Relaxed structures from a DFT study of these cases:
- an O vacancy with added H near the interface of monoclinic HfO2(001) on amorphous SiO2
- an O vacancy near the interface of monoclinic HfO2(001) on amorphous SiO2

They can include metastable forms and reference structures, such as a clean host or a free molecule. Learned potentials proposed many of the starting structures, and made any amorphous part.

A periodic cell (HHf50O177Si39, charge -1), relaxed in HSE06:
267
Lattice="11.4649 0 0 0.1224 11.5557 0 0 0 26.6217" pbc="T T T"
O 10.52 1.817 0.124
O 0.549 4.073 0.071
O 2.878 8.638 0.107
O 7.944 8.796 0.089
O 3.47 11.321 0.096
O 1.17 6.742 0.218
O 6.19 4.148 0.317
O 2.805 2.293 0.52
O 9.653 5.303 0.504
O 0.594 9.313 0.533
O 7.475 0.234 0.626
Hf 5.709 11.388 0.667
O 5.424 7.011 0.794
Hf 3.514 6.774 1.002
Hf 9.998 9.012 0.981
Hf 0.803 2.228 1.242
Hf 7.784 4.481 1.262
Hf 9.136 0.785 1.423
Hf 4.75 3.188 1.399
Hf 0.132 5.585 1.598
Hf 2.415 10.098 1.571
Hf 6.811 7.986 1.676
O 1.206 0.312 1.788
O 8.327 2.677 1.817
O 3.624 4.88 1.772
O 5.848 9.729 1.884
O 10.621 7.346 2.001
O 5.48 1.441 2.36
O 10.137 10.686 2.404
O 7.747 6.168 2.456
O 0.913 3.774 2.558
O 3.285 8.358 2.585
O 10.831 1.742 2.747
O 8.612 8.672 2.71
O 6.314 4.012 2.829
O 1.7 6.274 2.811
O 3.857 10.959 2.803
O 3.56 2.849 3.243
O 10.329 5.116 3.233
O 8.155 0.558 3.292
O 1.263 9.744 3.299
O 5.902 7.587 3.503
Hf 0.216 0 3.673
Hf 7.144 2.285 3.701
Hf 2.623 4.609 3.709
Hf 9.484 6.973 3.713
Hf 4.838 9.348 3.765
Hf 3.97 1.048 4.051
Hf 8.663 10.296 4.11
Hf 10.854 3.347 4.176
Hf 6.312 5.686 4.183
Hf 1.768 7.929 4.157
O 1.935 0.8 4.413
O 8.851 3.043 4.506
O 4.317 5.401 4.472
O 11.22 7.584 4.547
O 6.65 10.046 4.455
O 5.863 1.317 5.042
O 1.308 3.632 5.113
O 8.212 5.932 5.107
O 10.546 10.551 5.052
O 3.642 8.255 5.168
O 11.15 1.464 5.34
O 6.598 3.778 5.388
O 2.058 6.071 5.408
O 8.938 8.387 5.354
O 4.375 10.717 5.367
O 3.597 2.021 5.928
O 8.28 11.286 5.932
O 10.494 4.356 5.974
O 1.366 8.925 5.975
O 5.946 6.579 6.052
Hf 1.589 1.735 6.303
Hf 10.833 8.619 6.348
Hf 6.278 10.965 6.313
Hf 8.468 4.058 6.36
Hf 3.917 6.36 6.385
Hf 9.898 0.421 6.73
Hf 5.32 2.753 6.74
Hf 0.768 5.056 6.807
Hf 7.681 7.355 6.794
Hf 3.107 9.656 6.777
O 2.101 11.426 7.026
O 8.949 2.232 7.127
O 4.339 4.524 7.122
O 6.686 9.123 7.093
O 11.257 6.822 7.182
O 10.879 10.274 7.647
O 6.203 1.042 7.666
O 1.651 3.338 7.726
O 8.549 5.663 7.746
O 3.992 7.95 7.766
O 4.775 10.525 7.946
O 0.089 1.296 7.952
O 7.009 3.624 7.996
O 2.43 5.916 8.031
O 9.332 8.209 8.002
O 8.829 0.091 8.525
O 4.311 2.448 8.571
O 2.079 9.353 8.611
O 11.184 4.714 8.652
O 6.662 7.053 8.681
Hf 7.903 1.883 8.918
Hf 1.077 11.129 8.891
Hf 3.323 4.213 8.98
Hf 10.187 6.507 9.044
Hf 5.642 8.813 8.958
Hf 4.686 0.595 9.314
Hf 0.168 2.883 9.405
Hf 9.363 9.829 9.37
Hf 7.059 5.223 9.473
Hf 2.433 7.531 9.48
O 2.688 0.352 9.619
O 7.364 9.577 9.71
O 5.052 4.921 9.839
O 0.459 7.216 9.804
O 9.633 2.459 9.859
O 11.249 10.138 10.196
O 6.577 0.859 10.265
O 2.053 3.19 10.334
O 8.968 5.335 10.335
O 4.391 7.76 10.398
O 0.469 0.985 10.55
O 7.325 3.295 10.537
O 5.101 10.204 10.539
O 2.772 5.628 10.626
O 9.633 7.917 10.682
O 4.322 1.576 11.125
O 8.953 10.959 11.136
O 11.284 3.73 11.317
O 2.075 8.512 11.317
O 6.694 6.093 11.48
Hf 2.318 1.174 11.564
Hf 9.244 3.656 11.594
Hf 7.021 10.499 11.593
Hf 4.634 5.972 11.668
Hf 11.463 8.207 11.71
Hf 6.124 2.237 11.809
Hf 10.746 11.54 11.832
Hf 1.591 4.558 12.032
Hf 3.857 9.311 11.958
O 2.915 11.002 12.187
O 0.596 6.279 12.435
Hf 8.325 7.065 12.45
O 7.467 8.805 12.367
O 4.996 3.883 12.472
O 11.015 9.858 12.685
O 9.631 1.646 12.799
O 7.184 0.716 12.88
O 2.546 2.84 12.929
O 9.57 5.077 12.959
O 4.302 7.602 13.032
O 7.664 3.126 13.054
O 5.397 10.554 13.079
O 0.667 0.708 13.179
O 3.176 5.431 13.191
O 10.249 7.376 13.3
Si 8.252 1.727 13.642
Si 4.005 3.162 13.566
H 0.376 4.435 13.647
Si 10.902 5.807 13.626
O 4.819 1.663 13.651
Si 5.021 0.093 14.239
O 1.564 9.934 14.226
O 7.823 6.869 14.344
Si 3.642 6.658 14.436
Si 0.752 11.332 14.491
O 2.152 7.46 14.703
O 10.695 11.031 15.038
O 3.845 11.195 15.033
O 4.008 3.669 15.057
O 8.192 1.659 15.263
O 10.908 5.604 15.285
O 6.139 0.187 15.392
Si 1.581 8.785 15.371
O 8.929 9.019 15.52
Si 8.199 7.565 15.728
O 1.413 0.384 15.8
O 11.515 8.66 15.865
Si 10.305 9.731 15.948
Si 6.903 1.324 16.232
Si 2.836 11.075 16.271
O 6.002 2.654 16.458
Si 4.641 3.535 16.524
O 2.473 9.511 16.546
O 6.848 7.779 16.557
O 9.093 6.665 16.748
Si 10.464 5.838 16.828
O 4.915 5.009 17.074
O 3.476 2.826 17.378
O 10.178 10.244 17.467
O 3.353 0.183 17.591
O 0.152 6.688 17.581
O 7.25 0.726 17.692
O 4.579 7.693 17.655
Si 6.074 8.307 17.832
O 10.238 4.584 17.913
O 6.291 9.898 17.872
O 2.592 5.976 18.021
Si 4.183 6.146 17.963
Si 3.053 1.6 18.313
O 1.489 1.656 18.664
Si 1.214 6.382 18.741
Si 7.042 11.05 18.717
Si 10.058 10.524 19.034
O 6.588 7.758 19.282
O 10.723 0.326 19.399
O 4.765 5.833 19.441
O 8.468 10.626 19.379
Si 10.722 4.347 19.476
O 3.983 1.706 19.616
O 0.645 5.168 19.648
O 1.396 7.681 19.668
Si 0.355 1.435 19.793
O 10.996 2.812 19.879
O 10.775 9.337 19.883
O 5.973 11.389 19.88
Si 6.044 6.503 20.132
O 7.241 5.442 20.272
O 1.82 10.117 20.441
Si 0.75 8.892 20.488
Si 4.808 0.791 20.646
O 9.687 4.85 20.633
O 1.139 0.99 21.166
Si 8.29 4.994 21.409
O 3.656 0.014 21.519
O 5.787 1.746 21.485
O 5.505 6.886 21.616
Si 2.178 11.245 21.558
O 5.221 4.222 22.017
O 0.562 8.479 22.049
O 7.746 3.578 22.052
Si 6.244 3.011 22.346
Si 5.06 5.713 22.636
O 8.312 6.152 22.58
O 1.714 10.619 23.002
O 3.572 5.845 23.18
Si 0.758 9.338 23.403
O 6.085 2.466 23.876
O 6.069 5.8 23.892
Si 7.462 6.587 23.915
O 10.783 9.812 23.937
O 7.175 8.15 24.2
O 10.147 0.691 24.346
O 11.224 2.98 24.442
O 1.76 4.582 24.378
O 8.294 10.4 24.493
O 3.559 1.431 24.596
Si 3.243 5.144 24.607
O 1.348 8.432 24.606
O 10.804 5.521 24.764
Si 9.819 10.754 24.803
Si 4.849 2.418 24.899
O 4.2 3.882 24.957
Si 0.369 4.335 25.082
Si 11.109 1.6 25.224
O 8.242 6.018 25.211
Si 7.296 9.378 25.272
O 1.154 1.076 25.673
O 5.967 10.164 25.703
O 3.425 6.178 25.768
Si 9.743 6.22 25.757
Si 2.789 1.094 25.986
O 10.18 7.73 26.001
Si 1.378 8.223 26.205
O 5.251 1.816 26.367
O 9.982 10.746 26.418

A periodic cell (Hf50O178Si39), relaxed in r2SCAN:
267
Lattice="11.4649 0 0 0.1224 11.5557 0 0 0 26.6217" pbc="T T T"
O 10.507 1.823 0.113
O 0.538 4.067 0.062
O 2.895 8.631 0.075
O 7.949 8.814 0.097
O 3.465 11.315 0.074
O 1.192 6.714 0.204
O 6.189 4.146 0.311
O 2.799 2.291 0.518
O 9.646 5.294 0.508
O 0.602 9.299 0.503
O 7.465 0.247 0.624
Hf 5.693 11.393 0.69
O 5.478 6.993 0.758
Hf 3.565 6.767 0.944
Hf 10.013 9.004 0.974
Hf 0.797 2.224 1.231
Hf 7.792 4.477 1.256
Hf 9.139 0.773 1.408
Hf 4.755 3.183 1.394
Hf 2.431 10.091 1.532
Hf 0.148 5.569 1.585
O 3.634 4.885 1.744
Hf 6.85 7.97 1.673
O 1.212 0.306 1.767
O 8.343 2.679 1.828
O 5.886 9.712 1.88
O 10.655 7.341 2
O 5.5 1.44 2.37
O 10.153 10.681 2.399
O 7.776 6.154 2.47
O 3.32 8.348 2.542
O 0.94 3.763 2.557
O 8.641 8.661 2.715
O 10.841 1.738 2.752
O 6.327 4.011 2.836
O 1.703 6.26 2.804
O 3.89 10.966 2.754
O 3.581 2.854 3.25
O 10.338 5.096 3.226
O 1.268 9.727 3.241
O 8.166 0.552 3.285
O 5.93 7.577 3.503
Hf 7.18 2.289 3.703
Hf 2.646 4.614 3.699
Hf 9.521 6.963 3.713
Hf 4.875 9.348 3.73
Hf 0.368 11.551 3.656
Hf 4.005 1.045 4.033
Hf 1.799 7.927 4.098
Hf 8.705 10.297 4.097
Hf 10.89 3.346 4.176
Hf 6.354 5.682 4.18
O 1.969 0.787 4.405
O 6.69 10.039 4.445
O 8.891 3.01 4.548
O 4.352 5.403 4.454
O 11.256 7.531 4.564
O 5.899 1.315 5.043
O 10.581 10.553 5.04
O 1.35 3.627 5.123
O 8.259 5.927 5.128
O 3.672 8.24 5.117
O 11.187 1.472 5.348
O 4.408 10.724 5.32
O 6.639 3.776 5.402
O 2.086 6.069 5.41
O 8.989 8.394 5.362
O 1.386 9 5.845
O 3.64 2.006 5.942
O 8.317 11.325 5.923
O 10.537 4.394 5.975
O 5.99 6.57 6.065
Hf 1.629 1.738 6.297
Hf 10.893 8.62 6.331
Hf 6.316 10.973 6.288
Hf 8.514 4.059 6.38
Hf 3.958 6.342 6.359
Hf 9.933 0.438 6.723
Hf 5.367 2.742 6.737
Hf 3.136 9.645 6.684
Hf 0.818 5.049 6.809
Hf 7.735 7.359 6.787
O 2.168 11.439 7.021
O 4.357 4.493 7.092
O 6.746 9.133 7.067
O 9.068 2.285 7.224
O 11.379 6.856 7.258
O 10.897 10.289 7.626
O 6.284 1.045 7.671
O 4.026 7.972 7.696
O 1.698 3.339 7.76
O 8.62 5.659 7.797
O 4.813 10.533 7.91
O 0.151 1.294 7.963
O 7.053 3.627 8.007
O 2.483 5.899 8.03
O 9.392 8.201 8.001
O 1.942 9.242 8.355
O 8.862 0.11 8.526
O 4.379 2.442 8.623
O 11.186 4.678 8.678
O 6.755 7.103 8.676
Hf 1.132 11.075 8.835
Hf 5.679 8.826 8.922
Hf 7.935 1.887 8.954
Hf 3.425 4.235 8.994
Hf 10.261 6.517 9.071
Hf 4.761 0.57 9.31
Hf 9.359 9.829 9.338
Hf 0.286 2.882 9.419
Hf 2.497 7.572 9.364
Hf 7.124 5.265 9.463
O 2.774 0.142 9.649
O 5.13 5.067 9.691
O 7.383 9.608 9.704
O 0.535 7.107 9.966
O 9.756 2.239 10.12
O 11.236 10.189 10.203
O 6.6 0.918 10.264
O 4.371 7.753 10.257
O 2.189 3.082 10.351
O 0.585 0.99 10.466
O 7.413 3.345 10.534
O 9.08 5.392 10.463
O 5.151 10.209 10.529
O 2.798 5.554 10.692
O 9.682 8.004 10.653
O 2.111 8.95 10.859
O 8.937 11.026 11.11
O 4.348 1.428 11.204
O 11.437 3.801 11.395
O 6.794 6.184 11.442
Hf 10.49 0.36 11.593
Hf 2.403 0.945 11.551
Hf 9.28 3.678 11.648
Hf 0.174 8.411 11.562
Hf 7.001 10.592 11.592
Hf 4.709 6.001 11.714
Hf 6.001 2.472 11.807
Hf 3.892 9.238 11.887
Hf 1.876 4.268 12.049
O 4.881 4.008 12.144
Hf 8.399 7.179 12.306
O 7.643 8.908 12.36
O 2.961 10.91 12.458
O 10.917 10.038 12.703
O 4.503 7.645 12.839
O 1.579 7.654 12.794
O 7.045 0.809 12.907
O 9.529 1.719 12.869
O 0.533 0.578 13.043
O 10.483 7.165 13.036
O 2.33 2.491 13.071
O 7.558 3.223 13.07
O 5.499 10.349 13.083
O 9.652 4.795 13.224
O 3.132 5.514 13.281
Si 8.101 1.811 13.673
O 0.807 5.39 13.679
Si 2.051 6.575 13.845
O 4.439 1.179 13.942
Si 10.667 5.792 13.937
Si 0.308 10.798 13.875
O 8.199 6.941 14.319
O 1.509 9.828 14.321
Si 3.074 1.929 14.427
Si 5.176 11.251 14.361
O 10.739 11.028 15.109
O 3.502 3.265 15.184
O 8.061 1.746 15.298
O 2.133 7.375 15.281
O 4.103 10.453 15.277
O 6.209 0.045 15.428
O 2.258 0.854 15.369
O 10.631 5.57 15.542
Si 1.464 8.838 15.613
O 8.84 9.168 15.655
Si 8.205 7.655 15.752
O 11.362 8.633 15.947
Si 10.245 9.816 16.083
Si 6.783 1.305 16.249
Si 3.012 11.128 16.244
O 5.773 2.587 16.387
O 6.718 7.767 16.351
Si 4.41 3.48 16.501
O 4.61 5.077 16.639
O 2.109 9.849 16.731
O 9.008 6.873 16.958
Si 10.311 5.936 17.093
O 3.52 0.289 17.55
O 4.529 7.659 17.588
O 10.22 10.424 17.555
O 7.124 0.753 17.739
O 3.463 2.964 17.703
O 0.119 6.724 17.703
Si 6.047 8.256 17.723
Si 4.157 6.089 17.832
O 6.312 9.837 17.847
O 2.584 5.972 18.11
O 10.106 4.696 18.166
Si 3.077 1.586 18.435
O 1.49 1.467 18.702
Si 6.988 11.018 18.727
Si 1.224 6.417 18.834
O 4.999 5.559 19.11
O 6.627 7.618 19.113
Si 10.033 10.577 19.141
O 8.427 10.636 19.4
O 10.672 0.358 19.623
Si 10.754 4.381 19.658
O 1.449 7.75 19.696
O 3.94 1.622 19.777
O 0.667 5.224 19.769
Si 0.391 1.418 19.901
O 11.109 2.839 19.926
O 10.766 9.338 19.897
O 5.903 11.272 19.9
Si 6.119 6.342 19.965
O 7.367 5.381 20.268
Si 0.752 8.936 20.519
O 1.803 10.179 20.498
Si 4.828 0.702 20.749
O 9.786 4.816 20.88
O 1.208 1.037 21.273
O 5.409 6.733 21.379
O 5.884 1.645 21.517
Si 8.322 4.981 21.51
Si 2.201 11.255 21.66
O 3.818 11.503 21.668
O 5.217 4.125 21.969
O 7.757 3.569 22.135
O 0.546 8.489 22.064
Si 6.265 2.952 22.366
Si 5.027 5.645 22.516
O 8.296 6.187 22.621
O 3.547 5.782 23.089
O 1.697 10.612 23.08
Si 0.737 9.32 23.435
O 6.017 5.823 23.785
O 6.085 2.444 23.902
Si 7.409 6.597 23.938
O 10.761 9.782 23.974
O 7.124 8.157 24.229
O 10.139 0.683 24.335
O 11.232 2.975 24.423
O 1.742 4.623 24.382
O 8.274 10.409 24.503
O 3.545 1.437 24.588
Si 3.245 5.154 24.561
O 1.336 8.37 24.593
O 10.751 5.501 24.751
Si 9.802 10.755 24.813
Si 4.836 2.419 24.907
O 4.192 3.889 24.945
Si 0.35 4.34 25.071
Si 11.1 1.599 25.212
O 8.175 6.011 25.244
Si 7.274 9.393 25.289
O 1.141 1.066 25.667
O 3.47 6.222 25.693
O 5.945 10.178 25.722
Si 9.701 6.206 25.755
Si 2.775 1.092 25.976
O 10.154 7.714 26
Si 1.393 8.196 26.192
O 5.238 1.817 26.377
O 9.975 10.756 26.43
